First-principles data

Compound  System  Theory  Remark  Result
the reaction cyclo[C(CHC)CH(O)CHCHCH]* → cyclo[C(CHC)CH(O)CHCCH]* + H* on Rh(100)  -  harmonic transition-state theory on r2SCAN+rVV10//rev-vdW-DF2  the same calculation in rev-vdW-DF2 missed its lab check on barriers  log10 of the forward rate constant in s⁻¹ at 200 °C 4.7; log10 of the forward rate constant in s⁻¹ at 300 °C 6.2; log10 of the forward rate constant in s⁻¹ at 400 °C 7.3; base-10 logarithm of the per-site reverse rate constant in s⁻¹ at 300 °C and unit coverages 8.6
interstitial H near the SiO₂/GaN(11̄00) interface  distance to interface 1 = 0.1 Å, in a-SiO₂, CN(O) = 1 at q = +1, CN(Si) = 1 at q = -1  HSE  one site in one model; its depth differs with its charge  spin-only total magnetic moment of the supercell, charge state +1 0.00 μ_B; nearest-neighbour distance of the H atom (H–O), q = +1 1.007 Å; IAO charge of the H atom, charge state +1 0.41 e